Calculated properties

r2SCAN meta-GGA gives an O atom (bonded to 4 Zn; 3.18 Å from the defect) at interstitial H (charge +1; as a hydroxyl; nearest metals Zn at 2.3 Å, Zn at 2.4 Å, Zn at 2.6 Å, Zn at 2.7 Å and Zn at 2.8 Å) in amorphous indium zinc oxide with an atomic In:Zn ratio of 1:5 (remark: such values missed their lab check; a learned potential made the glass; includes a lasting rearrangement of the glass) a NQCC C_Q for ¹⁷O of -1.89 MHz and an EFG asymmetry parameter η of 0.56.